intermetallic TaNb₃Co₄ (Pm)
functional: HSE
density of states within about 0.4 eV of the Fermi level: 0.405 states/eV per atom

niobium germanide (NbGe₂) (P3₂12), Zr(Nb), 1 out of 9
functional: GGA-PBEsol
density of states within about 0.4 eV of the Fermi level: 0.339 states/eV per atom

tantalum selenide (TaSe₂) (P6̄m2), As(Se) (site 3 of 4), 1 out of 24
functional: HSE06+D3(BJ)
density of states within about 0.4 eV of the Fermi level: 0.544 states/eV per atom

gadolinium aluminum silicide (GdAl₂Si₂) (P3̄m1), Va(Si)⁰, 30 atoms per supercell
functional: HSE
density of states within about 0.4 eV of the Fermi level: 0.293 states/eV per atom
spin polarisation near the Fermi level: 7.57 %
net spin moment of the cell: 43.55 μB
largest spin moment on one atom: 7.148 μB

intermetallic Ta₅W₆Mo (Immm)
functional: r²SCAN
density of states within about 0.4 eV of the Fermi level: 0.617 states/eV per atom

SrAg2BiF8 (P-1)
functional: HISS
remark: doubtful: the average over energy may be far from the value at the Fermi level itself, and can even change the other way
density of states within about 0.4 eV of the Fermi level: 0.404 states/eV per atom

Ta2NbWCo8 (P3m1), neutral C interstitial, 36-atom cell
functional: r²SCAN
density of states within about 0.4 eV of the Fermi level: 1.091 states/eV per atom
spin polarisation near the Fermi level: -21.65 %
net spin moment of the cell: 37.79 μB
largest spin moment on one atom: 1.818 μB

θ-TaN (P6̄m2), Y(Ta), 1 out of 18
functional: HSE
density of states within about 0.4 eV of the Fermi level: 0.205 states/eV per atom

hafnium titanium niobium nitride (HfTi₅Nb₂N₈) (I4/mmm), Fe(Ti) (site 1 of 2), with 10% iron
functional: HSE
remark: doubtful: the cell isn't fully relaxed
density of states within about 0.4 eV of the Fermi level: 0.342 states/eV per atom
spin polarisation near the Fermi level: -1.47 %
net spin moment of the cell: 2.876 μB
largest spin moment on one atom: 3.432 μB

intermetallic MgLa₂Au₃Ga₄ (P4̄m2)
functional: SOGGA
density of states within about 0.4 eV of the Fermi level: 0.520 states/eV per atom

intermetallic Pd₃Au₄AgSn₈ (P3̄m1), Ag(Au)⁰ (next to 1 Ag, 1 Pd and 6 Sn), 48 atoms per supercell
functional: SOGGA
density of states within about 0.4 eV of the Fermi level: 0.376 states/eV per atom

Sn3GeSi12 (Cm), In substituting for Sn (next to 3 Si and 1 Sn), 1 in 9
functional: r²SCAN
remark: doubtful: the average over energy may be far from the value at the Fermi level itself, and can even change the other way
density of states within about 0.4 eV of the Fermi level: 0.068 states/eV per atom

indium gallium aluminum arsenide (InGa₂AlAs₄) (C2/m)
functional: HSE
remark: doubtful
density of states within about 0.4 eV of the Fermi level: 0.295 states/eV per atom

L12 Ni₃Sn (Pm3̄m), Ru(Sn), 1 out of 8
functional: HSE
density of states within about 0.4 eV of the Fermi level: 0.230 states/eV per atom
spin polarisation near the Fermi level: 19.75 %
net spin moment of the cell: 12.4 μB
largest spin moment on one atom: 2.240 μB

magnesium lanthanum silicide (Mg₂LaSi₂) (I4/mmm), As(Si), with 10% arsenic
functional: AM05
density of states within about 0.4 eV of the Fermi level: 0.420 states/eV per atom

Sc₂AsSe (P4/mmm), Se(Sc)⁰ (next to 4 As and 2 Se), 32 atoms per supercell
functional: GGA-PBEsol
density of states within about 0.4 eV of the Fermi level: 0.434 states/eV per atom

intermetallic YIrZn (P31m), Y(Ir)⁰ (next to 3 Y and 6 Zn), 27 atoms per supercell
functional: HSE
density of states within about 0.4 eV of the Fermi level: 0.489 states/eV per atom

hafnium titanium nitride (HfTi₅N₄) (P1̄), Va(Ti)⁰ (site 3 of 3), 30 atoms per supercell
functional: optB88-vdW
density of states within about 0.4 eV of the Fermi level: 0.580 states/eV per atom

intermetallic MoRh₂Co (I4/mmm)
functional: BEEF-vdW
density of states within about 0.4 eV of the Fermi level: 0.957 states/eV per atom
spin polarisation near the Fermi level: -21.72 %
largest spin moment on one atom: 1.465 μB

Cu₂GeSe₃ (P31m), Al(Ge), 1 out of 6
functional: HSE
density of states within about 0.4 eV of the Fermi level: 0.168 states/eV per atom

tungsten titanium molybdenum selenide (WTiMo₂Se₈) (Cm), Sb(Se) (site 4 of 8), 1 out of 16
functional: HSE06+D3(BJ)
density of states within about 0.4 eV of the Fermi level: 0.197 states/eV per atom

scandium tantalum niobium carbide (Sc₃TaNb₂C₆) (C2/m)
functional: HSE
density of states within about 0.4 eV of the Fermi level: 0.108 states/eV per atom

zirconium copper aluminum germanide (Zr₃CuAl₃Ge₂) (P6̄2m), Al(Ge)⁰, 27 atoms per supercell
functional: HISS
density of states within about 0.4 eV of the Fermi level: 0.246 states/eV per atom

HfRu6Zn (P-6m2)
functional: r²SCAN
density of states within about 0.4 eV of the Fermi level: 1.083 states/eV per atom
shear modulus (Hill average): 73.11 GPa
Young's modulus (Hill average): 199.6 GPa
elastic constant C11: 330.5 GPa
elastic constant C12: 201.5 GPa
elastic constant C13: 185.3 GPa

niobium cobalt arsenide (Nb₄CoAs) (P4/mcc), Co(Nb)⁰, 24 atoms per supercell
functional: r²SCAN
density of states within about 0.4 eV of the Fermi level: 0.797 states/eV per atom

HfPtNiZn (I-4m2), neutral Ni-on-Pt antisite, 32-atom cell
functional: GGA-PBEsol
density of states within about 0.4 eV of the Fermi level: 0.509 states/eV per atom

TaReSi (P31m), V substituting for Ta, 1 in 9
functional: r²SCAN
density of states within about 0.4 eV of the Fermi level: 0.557 states/eV per atom

calcium copper oxide (Ca₂CuO₃) (Immm), Li(Cu), 1 out of 5
functional: HISS
density of states within about 0.4 eV of the Fermi level: 0.095 states/eV per atom

Ba3PbTi2Nb2O12 (I4mm)
functional: GGA-PBEsol
density of states within about 0.4 eV of the Fermi level: 0.220 states/eV per atom
energy of mixing from Pb2TiNbO6 and Ba2TiNbO6 in the P4/mmm structure: -3.924 meV/atom

intermetallic Sc₂Pd₅Au₅ (C2/m), Cd(Au) (next to 4 Au, 6 Pd and 2 Sc), 1 out of 15
functional: GGA-PBEsol
density of states within about 0.4 eV of the Fermi level: 0.322 states/eV per atom

Hf2Si (I4/mcm), Au substituting for Si, 1 in 8
functional: DFT-LDA
density of states within about 0.4 eV of the Fermi level: 0.661 states/eV per atom

Hf₃ZrC₂S₂ (P3m1), Sn(Zr), 1 out of 4
functional: v2-sregTM
density of states within about 0.4 eV of the Fermi level: 0.241 states/eV per atom